Simulation summary

* one Ta adatom on strained Cu(111) (ε_xx = ε_yy = +3%): transition-state theory on PBEsol with r2SCAN+rVV10's prefactor (remark: not checked against measurements; only a scale, as the barrier is under 3 kT) rate constant k_hop(25 °C) per path, easiest direction 1.5e+11 s⁻¹, rate constant k_hop(100 °C) per path, easiest direction 2.6e+11 s⁻¹, rate constant k_hop(250 °C) per path, easiest direction 4.8e+11 s⁻¹, rate constant k_hop(400 °C) per path, easiest direction 6.7e+11 s⁻¹